First-principles data

amorphous SiO2 with 4.1 OH per nm², reaction O-H* + Mo(NtBu)2(NMe2)2 → O-Mo(NtBu)2(NMe2)* + HNMe2 (Mo(NtBu)2(NMe2)2 = bis(tert-butylimido)bis(dimethylamido)molybdenum) at a full inhibitor layer of acetic acid (bound by AcOH + OH* → C2H3O2* + H2O; 3.4 per nm²), 1.45 nm² cell, gas at 10 Pa; transition-state theory on optB88-vdW//r²SCAN+rVV10 (remark: not checked against measurements; an unconfirmed saddle; one patch of a glass that a learned potential made; the separated products may be too high; the slab has a lower form; with estimated vibrations); lg(r_net / s⁻¹) per site, competing pathways excluded, T = 150 °C -0.3; lg(r_net / s⁻¹) per site, competing pathways excluded, T = 250 °C -1.5; lg(r_net / s⁻¹) per site, competing pathways excluded, T = 350 °C -2.2
amorphous Si3N4 with 4.3 NH2 and 4.3 NH per nm², reaction [C6H5O]* + MoO2Cl2 → Cl* + [C6H5O]MoO2Cl at a full inhibitor layer of phenol (bound by phenol → C6H5O* + H*; 1.7 per nm²), 1.16 nm² cell, gas at 10 Pa; transition-state theory on optB88-vdW//r²SCAN+rVV10 (remark: not checked against measurements; its edge-sharing tetrahedra may be unusually reactive; one patch of a glass that a learned potential made; the slab has a lower form; with estimated vibrations); lg(r_net / s⁻¹) per site, competing pathways excluded, T = 250 °C -6.9; lg(r_net / s⁻¹) per site, competing pathways excluded, T = 400 °C -5.0; lg(r_net / s⁻¹) per site, competing pathways excluded, T = 550 °C -4.1
amorphous Al2O3 with 7.2×10¹⁴ OH/cm², reaction O-H* + WF6 → O-WF5* + HF at a full inhibitor layer of bis(dimethylamino)dimethylsilane (bound by SiMe2(NMe2)2 + H* → SiC4H12N* + C2H7N; 1.8 per nm²), less one molecule per cell,, 1.11 nm² cell, gas at 10 Pa; transition-state theory on optB88-vdW//r²SCAN+rVV10 (remark: not checked against measurements; one patch of a glass that a learned potential made; other bonds change too; the slab has a lower form; with estimated vibrations); lg(r_net / s⁻¹) per site, competing pathways excluded, T = 250 °C 1.5; lg(r_net / s⁻¹) per site, competing pathways excluded, T = 400 °C 1.0; lg(r_net / s⁻¹) per site, competing pathways excluded, T = 550 °C 0.7
amorphous HfO2 with 6.7×10¹⁴ OH/cm², reaction SiPh(OMe)3 → SiPh(OMe)2* + OMe* (SiPh(OMe)3 = trimethoxy(phenyl)silane), 1.19 nm² cell, gas at 10 Pa; transition-state theory on ωB97M-V//r²SCAN+rVV10 (remark: r2SCAN+rVV10 missed its lab check on sticking probabilities; a lower path may exist; a proton moves first, over the path's highest saddle; includes a surface proton's move; one patch of a glass that a learned potential made; other bonds change too; the product can fall back, so it assumes a further step that takes 1 s); lg(r_net / s⁻¹) per site, competing pathways excluded, T = 150 °C 0.7; lg(r_net / s⁻¹) per site, competing pathways excluded, T = 250 °C -1.3; lg(r_net / s⁻¹) per site, competing pathways excluded, T = 350 °C -3.7; lg(r_net / s⁻¹) per site, competing pathways excluded, T = 450 °C -5.5
clean (0001) facet of Ru, reaction Ru(tmm)(CO)3 → Ru(tmm)(CO)2* + CO* (Ru(tmm)(CO)3 = tricarbonyl(trimethylenemethane)ruthenium) at a full inhibitor layer of (dimethylamino)trimethylsilane (bound by SiMe3(NMe2) → SiC5H14N* + ½ H2; 1.9 per nm²), less one molecule per cell,, 1.57 nm² cell, gas at 10 Pa; transition-state theory on rev-vdW-DF2//r²SCAN+rVV10 (remark: not checked against measurements; no saddle was found; the product can fall back, so it assumes a further step that takes 1 s; the products lie above the transition state; with estimated vibrations); lg(r_net / s⁻¹) per site, competing pathways excluded, T = 150 °C -4.1; lg(r_net / s⁻¹) per site, competing pathways excluded, T = 250 °C -3.3; lg(r_net / s⁻¹) per site, competing pathways excluded, T = 350 °C -2.8